Q: What does r2SCAN+rVV10 give for Au6Rb4Se3S2 (space group P31m)?
A: The ΔE_hull is 7 meV atom⁻¹, the cohesive energy per atom is 3.38 eV per atom, the density is 6.80 g/cm³ and the E_form (SOC) is -0.667 eV per atom.